Computed values

Calculations on Sn₂Pd₅Ag₅ in Pmmm, #47 (1 + 1 superlattice) with PBEsol yield a calculated band gap of 0.00 eV.
Calculations on RbKBa2P2 in P-4m2 (1 + 1 superlattice) with PBEsol yield a hole mass (harmonic mean over directions) of 1.138 m_e, a shear modulus (Hill average) of 11.07 GPa, a Young's modulus (Hill average) of 29.02 GPa, a Poisson's ratio (Hill average) of 0.310, a longitudinal speed of sound in a polycrystal of 3.410 km/s and a transverse speed of sound in a polycrystal of 1.788 km/s.
With LDA, we obtain for a two-dimensional structure of SnAt₂ (two layers, parallel, At over At) an ionization energy of 5.37 eV.
With r2SCAN, we obtain for LiPdCu6 in P4/mmm (1 + 1 superlattice) an energy of formation of -0.06 eV/atom.
Calculations on Sr₂SiGeO₆ in Pmma, #51 (2 + 2 superlattice) with r2SCAN yield a mean electron mass of 0.27 m_e.
Calculations on W₂Ta in Fd3̄m, #227 with MS2 (remark: doubtful: it includes the strain energy of another functional's geometry) yield an energy of formation of 0.09 eV/atom.
With HSE06, we obtain for ZnCo₂Fe in Fm3̄m, #225 a calculated band gap of 0.00 eV.
Calculations on CdSr₂Si in Amm2, #38 with LDA yield a density of states within about 0.4 eV of the Fermi level of 0.734 states/eV per atom.
Calculations on Sr2MgH6 in P-3m1 with LDA (remark: doubtful) yield a hole mass (harmonic mean over directions) of 0.450 m_e.
Calculations on Sr2HgSn in P4/mmm with MS-PBEl yield a calculated band gap of 0.00 eV.
Calculations on YSeS in Pmmn (2 + 2 superlattice) with WC (remark: doubtful: it includes the strain energy of another functional's geometry) yield an energy of formation of -1.79 eV/atom.
Calculations on Ni₂Rh₄Sc₂BC in P4/mmm, #123 (1 + 1 superlattice) with SevenNet-0 (machine-learned potential) yield a bulk modulus of 184 GPa.
Calculations on Pb2CdHgS3Se in R3m (1 + 1 superlattice) with r2SCAN yield a mean electron mass of 0.22 m_e.
With MACE-MPA-0 (machine-learned potential), we obtain for CuPtAl3 in P2/c (2 + 2 superlattice) an energy of formation of -0.59 eV/atom.
Calculations on PtNiYbAs₂ in Cmme, #67 (1 + 1 superlattice) with HSE06 (remark: doubtful) yield a density of states within about 0.4 eV of the Fermi level of 0.329 states/eV per atom.
Calculations on Cu₃SrSi in P4/nmm, #129 with HSE06 yield an energy of formation of -0.20 eV/atom.
Calculations on SrMg2P2 in I4/mmm with PBEsol yield a mean electron mass of 0.27 m_e.
With MVS, we obtain for a sheet of GaSe (two layers, turned 180°, Se over Se) a calculated smallest direct gap of 2.914 eV.
Calculations on MoSi2-type AlAu₂ in I4/mmm, #139 with PBEsol yield a lattice constant a of 3.331 Å, a lattice constant c of 8.731 Å, a density of 14.43 g/cm³, a mean distance to the nearest neighbour of 2.724 Å and a mean distance from Al to its 14 nearest neighbours of 2.936 Å.
Calculations on BeMgCdSSe2 in Pmm2 (1 + 1 superlattice) with HSE06 yield a hole mass (harmonic mean over directions) of 0.519 m_e.
With LDA (VWN), we obtain for NiCoPt₂Pd₂ in P4mm, #99 (1 + 1 superlattice) a density of states within about 0.4 eV of the Fermi level of 1.315 states/eV per atom, a spin polarisation near the Fermi level of -40.29 % and a largest spin moment on one atom of 2.013 μB.
With r2SCAN, we obtain for CuCo₄W in F4̄3m, #216 (remark: doubtful: a missing or small moment may come from starting with too little spin, or none) a volume of 11.2 Å³/atom.
With r2SCAN, we obtain for GaFeRuCr in F4̄3m, #216 (remark: doubtful) a volume of 12.7 Å³/atom.
Calculations on CdHgSe2 in P4/mmm (1 + 1 superlattice) with HSE06 yield a density of states within about 0.4 eV of the Fermi level of 0.205 states/eV per atom.